DFT results

Ti_4 cluster on the clean Ta-terminated θ-TaN(0001) surface, lowest-lying isomer found, unreacted with the support by DFT (PBEsol) (remark: the same calculation in r2SCAN+rVV10 missed its lab check) → cluster binding energy per atom vs. separated adatoms on the surface (positive = bound) 0.18 eV, adatom detachment energy (one atom, final state an isolated adatom) 0.06 eV, energy per atom above the bulk-metal reference -0.03 eV, E_bind per atom, free-atom reference (positive = stable) 5.85 eV, energy to split into supported clusters of 2 and 2 atoms 0.39 eV
2-atom Rh cluster on bare NiSi(010), in the setting Pnma, whose b is the shortest axis, lowest-energy configuration found, surface reaction allowed by r²SCAN+rVV10 (remark: this method missed its lab check; may include a change of the surface itself; it reacts with the surface, and a lower structure may well be missing; the thin slab distorts; the surface is metastable, as it has a lower form) → cluster binding energy per atom vs. separated adatoms on the surface (positive = bound) -0.05 eV, energy per atom above the bulk-metal reference -1.01 eV, E_bind per atom, free-atom reference (positive = stable) 6.80 eV